N_O substitutional defect near the Al<sub>2</sub>O<sub>3</sub>/GaN(0001) interface, Ga-face (0001) GaN against a-Al<sub>2</sub>O<sub>3</sub>, interface 1, 0.8 Å into the amorphous side, local environment 2 Al + 1 Ga / HSE (remark: one site in one model) / spin-only total magnetic moment of the supercell, charge state +1: 0.00 μB / nearest-neighbour distance of the N atom (N–O), q = +1: 1.462 Å / net atomic charge on the N atom from IAO population analysis, charge state +1: -0.58 e
reaction H<sub>3</sub>PO<sub>4</sub> + In(OH)<sub>2</sub>(OInCl<sub>2</sub>(H<sub>2</sub>O))(H<sub>2</sub>O) → P(O)(OH)<sub>2</sub>(OInCl<sub>2</sub>(H<sub>2</sub>O)) + In(OH)<sub>3</sub>(H<sub>2</sub>O) in water, 1 M undissociated species in pure water, implicit solvent only / ωB97M-V/C-PCM//B3LYP-D4 (remark: checked against only a few measurements) / ΔG of reaction (25 °C): 4.7 kJ mol⁻¹
diamond (C), magnesium–vacancy pair, charge -3, spin 1/2, about Ci symmetry, nucleus: Mg with 6 C at 2.05 to 2.07 Å, part of the defect, 2.06 Å from the atom with the most spin / HSE (remark: the isotropic part lacks core polarization) / ²⁵Mg A-tensor eigenvalue closest to zero: 9.27 MHz / principal value of A(²⁵Mg) with the second-largest magnitude: 9.91 MHz / ²⁵Mg HFC principal component A<sub>ii</sub> (largest in magnitude): 10.0 MHz
unsupported ultrathin film of rutile-phase GeO<sub>2</sub> (P42/mnm) consisting of 6 cation planes parallel to (100), 3 adsorbed HF per face in a 2×2 cell (51 Å²) / r2SCAN+rVV10 (remark: not checked against measurements; sensitive to the arrangement of H; the k-mesh can miss a band edge) / ionisation potential referenced to the higher of the two faces' vacuum levels: 8.53 eV / ionisation energy on the lower-vacuum-level side: 8.00 eV / EA (higher-vacuum-level surface): 5.66 eV / electron affinity (EA) on the lower-vacuum-level side: 5.14 eV / calculated E<sub>g</sub> (counting any surface states): 2.9 eV
wurtzite AlN (P63mc), Na on Al's site, charge +1, spin 3/2, about C3v symmetry, nucleus: N with 3 Al at 1.86 Å and 1 Na at 2.22 Å, 3.49 Å from the atom with the most spin / HSE / ¹⁴N isotropic hyperfine coupling constant: 4.39 MHz / ¹⁴N anisotropic hyperfine constant b (A∥ = a + 2b): 4.71 MHz / ¹⁴N NQCC: 1.73 MHz / asymmetry of the EFG tensor: 0.00 / spin density integrated over the atom's Voronoi cell: 0.296 electrons / l = 0 projected spin population in the atom's PAW sphere: 0.009 electrons
the second intermediate in the aqueous cleavage of the Si-Ge bond of Si(OH)3-GeH3 (a cluster model of SiGe) by acid hydrolysis with H3O⁺, 3 further explicit waters, etchant at 1 mol/L, associative path; at this point: with the bond broken and a new group on the center / B3LYP-D4/C-PCM / silicon–germanium separation along the bond to the leaving group: 4.480 Å
aqueous-phase Si–H scission of SiH(OH)<sub>2</sub>-H by HF, 3 additional explicit water molecules, 1 M etchant, associative mechanism / ωB97M-V/SMD//B3LYP-D4 (remark: this method missed its lab check) / ΔE<sub>elec</sub> of the reactant complex vs. separated reactants: -32.6 kJ mol⁻¹ / E<sub>el</sub>(TS1) − E<sub>el</sub>(separated reactants) for Si–F bond formation with 2 H transfers: -0.4 kJ mol⁻¹ / electronic energy of the intermediate adduct with respect to the isolated reactants: -13.1 kJ mol⁻¹ / TS2 electronic energy referenced to the free reactants (Si-H bond-breaking and H-transfer step): 14.6 kJ mol⁻¹ / electronic energy of the post-reactive complex measured from the reactants at infinite separation: -121.7 kJ mol⁻¹
La3Cd2As6 (C2/m), r2SCAN structure, axes b < c < a / HSE06 + Boltzmann transport with a constant mean free path (remark: the same calculation in r2SCAN missed its lab check; the mean Hall coefficient's sign depends on the scattering that is assumed; so anisotropic that a polycrystal's value can lie far from the mean; numerically unsure, as it hardly conducts in one direction) / 295 K ordinary Hall coeff. (low field, avg. over directions, − for electrons, + for holes): -18.1 ×10⁻¹⁰ m³/C
isolated Au adatom on Nb(100) / transition-state theory on RPBE with r2SCAN+rVV10's prefactor (remark: the same calculation in r2SCAN+rVV10 missed its lab check on barriers) / rate constant k<sub>hop</sub>(25 °C) per path, easiest direction: 48000 s⁻¹ / rate constant k<sub>hop</sub>(100 °C) per path, easiest direction: 1.5e+06 s⁻¹ / rate constant k<sub>hop</sub>(250 °C) per path, easiest direction: 7.8e+07 s⁻¹ / rate constant k<sub>hop</sub>(400 °C) per path, easiest direction: 6.9e+08 s⁻¹
SiO<sub>2</sub>(101) (α-cristobalite, 4.9 single silanols/nm²), band of the bend of OH bonded to Hf and Si (one mode per cell) at the reacting site after the step O-HfCl3* + glycol → O-HfCl2(OCH2CH2OH)* + HCl (earlier: HfCl4 binds at O-H and loses Cl as HCl), 1.6 nm² per periodic cell / r2SCAN+rVV10 (remark: not checked against measurements; the product may have lower forms) / infrared intensity per cell for polarization perpendicular to the surface: 310 km/mol
rock-salt MgO, magnesium-site iron, charge +2, spin 2, about D4h symmetry, nucleus: O with 1 Fe at 1.90 Å and 5 Mg at 2.14 to 2.39 Å, 1.9 Å from the atom with the most spin, mean of 4 alike / HSE / p contribution to the site's PAW-sphere spin magnetisation: 0.006 electrons
HfSiO<sub>4</sub> (I4<sub>1</sub>/amd), oxygen-site nitrogen complexed with silicon-site phosphorus, charge -1, spin 1/2, about C1 symmetry, nucleus: N with 1 P at 1.56 Å and 2 Hf at 2.10 to 2.20 Å, part of the defect, 4.35 Å from the atom with the most spin / r2SCAN on HSE06 geometries (remark: this charge is never the stable one; in a test radical the isotropic part was over 25% off the all-electron value) / ¹⁴N isotropic hyperfine coupling constant: 1.16 MHz / ¹⁴N anisotropic hyperfine constant b (A∥ = a + 2b): 0.06 MHz